SiC (P63mc), I3 (T2) stacking fault on (0001) by HSE06 on r2SCAN geometries => electron potential-energy step across the fault, towards the cation face -0.254 eV